crystal, symmetry, case, method, remark, result
WMoCSi, Pmm2, +1% biaxial strain in the (100) plane, DFT (PBE), -, unit-cell parameter a 2.916 angstrom; lattice parameter b 3.090 angstrom; unit cell dimension c 5.830 angstrom; theoretical density 10.11 g/cc; average nearest-neighbor distance ⟨dNN⟩ 2.293 angstrom; shortest Mo–X distance (X in the first shell) 2.209 angstrom
Sc4InN5, R-3m, "+1.6% biaxial strain in the (0001) plane, other dimensions held", DFT (PBEsol), -, E(ε) − E(0) 9.197 meV/atom; mean in-plane stress (negative in compression) 7.860 GPa
ordered Ga₀.₇₅Al₀.₂₅P, No. 160, -, PET-OMAD-S (machine-learned potential), -, formation enthalpy -0.44 eV per atom
HfNb3O8, Immm, -, PW91, -, DOS within ~0.4 eV of EF 0.490 states/eV per atom
Ga2Se2Te, -, "sheet, on the lattice of Sb2Se2Te", CHGNet 0.3.0 (machine-learned potential), -, frequency of the lowest Γ-point optical mode (negative values denote imaginary frequencies) -91.30 cm^-1
ZrI₄, No. 13, -2.4% uniaxial strain parallel to [100], PBE+D3(BJ), -, E(ε) − E(0) 1.267 meV/atom; uniaxial tensile stress (negative in compression) -0.400 GPa
La₃Al, No. 221, -, PBE+D3(BJ), doubtful, mean Fermi velocity ⟨vF⟩ 3.134 10⁵ m/s
ordered CdSe₀.₅Te₀.₅, No. 156, -, DFT (PBEsol), -, formation enthalpy -0.46 eV per atom
ordered WS₀.₅Se₁.₅, -, nanosheet, SCAN, doubtful, E_vac − E_VBM 5.29 eV
NaBiHf₂O₆, No. 123, -, WC, doubtful, reciprocal of the direction-averaged inverse hole effective mass 1.636 m₀
YScAlN₃, No. 44, -1.2% uniaxial strain parallel to [001], DFT (PBEsol), -, unit-cell parameter a 3.147 angstrom; lattice parameter b 4.647 angstrom; unit cell dimension c 9.328 angstrom; theoretical density 4.939 g/cc; average nearest-neighbor distance ⟨dNN⟩ 2.146 angstrom; shortest Y–X distance (X in the first shell) 2.288 angstrom
La₂NiAlO₆, No. 148, -, DFT (PBE), -, unit-cell parameter a 5.474 angstrom; unit cell dimension c 13.18 angstrom; theoretical density 6.693 g/cc; average nearest-neighbor distance ⟨dNN⟩ 2.029 angstrom
monoclinic Cd₃TeO₆, -, under biaxial strain of +2% in the (001) plane, DFT (PBEsol), -, distance from O to its farthest first-shell neighbor 1.965 angstrom; out-of-plane strain normal to (001) -2.325 %
In₂NP, No. 156, [1-100]–[0001] shear strain: +3%, DFT (PBE), -, average nearest-neighbor distance ⟨dNN⟩ 2.294 angstrom; shortest N–X distance (X in the first shell) 2.192 angstrom; distance from N to its farthest first-shell neighbor 2.321 angstrom
Hf₈C₃N₃, No. 8, "Cm configuration, 67% heteroatomic pairs", SevenNet-0 (machine-learned potential), -, "Voigt–Reuss–Hill shear modulus 87.21 GPa; polycrystalline Young's modulus (Hill) 229.3 GPa; E − E(C2/m order, 33% unlike pairs) -26.05 meV/atom; polycrystalline Poisson's ratio ν (Hill average) 0.315; vL (polycrystal) 5.008 km s⁻¹; transverse wave speed cT in a polycrystalline solid 2.604 km s⁻¹"
Sc₅Ga₂N₇, No. 166, -, WC, -, effective mass of electrons 0.37 m₀